First-principles data

Task: estimate the r2SCAN result for Y6SnP2S3 (space group P-1).
Answer: density of states within about 0.4 eV of the Fermi level 0.290 states/eV per atom

Q: What does rev-vdW-DF2 give for Pt2GeBi (space group Pbcm)?
A: The density of states within about 0.4 eV of the Fermi level is 0.454 states/eV per atom.

Task: estimate the LDA result for W substituting for Ta (10-fold site) in Ta3S2 (space group I4/mmm) (1 in 15).
Answer: density of states within about 0.4 eV of the Fermi level 0.507 states/eV per atom

Q: What does r²SCAN+SOC give for ScPtAl (space group Pnma)?
A: The density of states within about 0.4 eV of the Fermi level is 0.482 states/eV per atom.

Task: estimate the r²SCAN-L result for Mg3ZnGa4 (space group P-1).
Answer: density of states within about 0.4 eV of the Fermi level 0.348 states/eV per atom

Q: What does vdW-DF-cx give for nickel(II) aluminate (NiAl2O4) (space group I4_1/amd)?
A: The density of states within about 0.4 eV of the Fermi level is 0.436 states/eV per atom, the spin polarisation near the Fermi level is -99.92 % and the largest spin moment on one atom is 1.602 μB.

Task: estimate the PBEsol result for v_Cl (q = 0) in a sheet of AgBrCl (36-atom cell).
Answer: density of states within about 0.4 eV of the Fermi level 0.729 states/eV per atom

Task: estimate the PBEsol result for a neutral Ag vacancy (5-fold site) in BaAg3In4 (space group P4/mmm) (32-atom cell).
Answer: density of states within about 0.4 eV of the Fermi level 0.429 states/eV per atom

Q: What does r2SCAN give for a neutral La-on-Mg antisite in MgLaPd (space group P-62m) (27-atom cell)?
A: The density of states within about 0.4 eV of the Fermi level is 0.725 states/eV per atom.

Q: What does rMS-RPBEl give for Pb_Ga in UGa3 (space group Pm-3m) (1 in 24)?
A: The density of states within about 0.4 eV of the Fermi level is 1.066 states/eV per atom, the net spin moment of the cell is 0.000 μB and the largest spin moment on one atom is 2.155 μB.

Q: What does r2SCAN give for ThCr2Si2-type BaRu2As2?
A: The density of states within about 0.4 eV of the Fermi level is 0.372 states/eV per atom.

Task: estimate the r2SCAN result for Ti5Ga2N3 (space group R-3m).
Answer: density of states within about 0.4 eV of the Fermi level 0.450 states/eV per atom